DFT results

When a Mg-for-Si substitution neighboring a N monovacancy in β-Si₃N₄ (charge 0, spin 1/2, on the N site with 3 Si at a mean 1.73 Å, about Cs symmetry, nucleus: N with 3 Si at 1.69 to 1.75 Å, 1.69 Å from the atom with the most spin) is calculated with HSE06 (remark: this charge is never the stable one), the principal ¹⁴N hyperfine value (smallest in size) is 14.7 MHz, the principal ¹⁴N hyperfine value (middle in size) is 14.9 MHz, the principal ¹⁴N hyperfine value (largest in size) is 24.7 MHz and the core-polarization part of the isotropic ¹⁴N hyperfine coupling is -2.95 MHz. When a N antisite on the Al site in w-AlN (charge -1, spin 1/2, about Cs symmetry, nucleus: N with 1 N at 1.45 Å and 3 Al at 1.92 to 2.06 Å, 1.45 Å from the atom with the most spin, mean of 2 alike) is calculated with HSE06, the principal ¹⁴N hyperfine value (smallest in size) is -4.17 MHz, the principal ¹⁴N hyperfine value (middle in size) is -5.01 MHz, the principal ¹⁴N hyperfine value (largest in size) is 13.3 MHz and the core-polarization part of the isotropic ¹⁴N hyperfine coupling is -4.92 MHz. We ran HSE06 on a gallium–nitrogen divacancy in hexagonal GaN (charge +1, spin 1/2, about C1 symmetry, nucleus: N with 4 Ga at 1.95 Å, 2.98 Å from the atom with the most spin) and found that its principal ¹⁴N hyperfine value (smallest in size) is 2.13 MHz, its principal ¹⁴N hyperfine value (middle in size) is 2.13 MHz, its principal ¹⁴N hyperfine value (largest in size) is 8.60 MHz and its core-polarization part of the isotropic ¹⁴N hyperfine coupling is -2.05 MHz. We ran HSE06 on B on Si's site in Si2N2O (Cmc21) (charge 0, spin 1/2, about C1 symmetry, nucleus: N with 3 Si at 1.71 to 1.75 Å, 2.83 Å from the atom with the most spin) and found that its principal ¹⁴N hyperfine value (smallest in size) is 1.68 MHz, its principal ¹⁴N hyperfine value (middle in size) is 1.78 MHz, its principal ¹⁴N hyperfine value (largest in size) is 7.25 MHz and its core-polarization part of the isotropic ¹⁴N hyperfine coupling is -1.68 MHz.